Calculated properties

intermetallic Hf2Ni3Au [P4mm, tetragonal]; r2SCAN; optical absorption per unit volume of a small spherical particle in water between 400 and 700 nm: 8.4 μm²/μm³; optical absorption per unit volume of a small spherical particle in water between 700 and 1350 nm: 7.6 μm²/μm³
TiTa2Nb [Fm-3m]; r2SCAN; optical absorption per unit volume of a small spherical particle in water between 400 and 700 nm: 16 μm²/μm³; optical absorption per unit volume of a small spherical particle in water between 700 and 1350 nm: 4.9 μm²/μm³
intermetallic NbAu3Zn2 [P4/mmm, tetragonal]; r2SCAN; optical absorption per unit volume of a small spherical particle in water between 400 and 700 nm: 18 μm²/μm³; optical absorption per unit volume of a small spherical particle in water between 700 and 1350 nm: 3.6 μm²/μm³
Zr3Cu2In3 [P-62m]; r2SCAN; optical absorption per unit volume of a small spherical particle in water between 400 and 700 nm: 15 μm²/μm³; optical absorption per unit volume of a small spherical particle in water between 700 and 1350 nm: 3.6 μm²/μm³
Sr3Ir2Ge4 [C2/m]; r2SCAN; optical absorption per unit volume of a small spherical particle in water between 400 and 700 nm: 16 μm²/μm³; optical absorption per unit volume of a small spherical particle in water between 700 and 1350 nm: 7.5 μm²/μm³
barium palladium zinc silicide Ba2PdZn4Si3 [P-4m2, tetragonal]; r2SCAN; optical absorption per unit volume of a small spherical particle in water between 400 and 700 nm: 12 μm²/μm³; optical absorption per unit volume of a small spherical particle in water between 700 and 1350 nm: 6.2 μm²/μm³
Mg2NiSi2 [C2/m]; r2SCAN; optical absorption per unit volume of a small spherical particle in water between 400 and 700 nm: 12 μm²/μm³; optical absorption per unit volume of a small spherical particle in water between 700 and 1350 nm: 7.2 μm²/μm³
Sc6Ge2P3Se [C2/m, monoclinic]; r2SCAN; optical absorption per unit volume of a small spherical particle in water between 400 and 700 nm: 14 μm²/μm³; optical absorption per unit volume of a small spherical particle in water between 700 and 1350 nm: 8.1 μm²/μm³